Simulation summary

Ti-doped Pbcn Hf0.5Zr0.5O2 (12.5 cat.% Ti), epitaxially strained to the (001) plane of the polar phase at 0% biaxial strain, in its own lowest-energy orientation, single Hf14Zr14Ti4O64 SQS
functional: r2SCAN+rVV10
effective coordination number of Ti: 5.6
mean bond length of Ti: 1.976 Å
effective coordination number of Hf: 5.8
mean bond length of Hf: 2.090 Å
effective coordination number of Zr: 5.8
mean bond length of Zr: 2.107 Å